DFT results

At the PBEsol+D3 level, neutral As on the Ga site (As_Ga) in TlGaPAs (No. 160) (pure-element reservoirs, 28-atom supercell) (remark: doubtful: it includes the strain energy of another functional's geometry) shows an E_f of 1.78 eV. According to MACE-MPA-0 (machine-learned potential), a neutral Si-on-Te antisite in Hf2GeSiTe2 (P-4m2) (24-atom cell, from the pure elements) has an E_f of 1.60 eV.